{"compound": "tetragonal SrRhIrGe2", "space_group": "I-4m2", "system": "under biaxial strain of +1.5% in the (110) plane", "method": "r2SCAN", "volume [Å³ per atom]": 19.6}
{"compound": "Sc3InGa2Al4N10", "space_group": "C2", "method": "r2SCAN", "volume [Å³ per atom]": 12.2}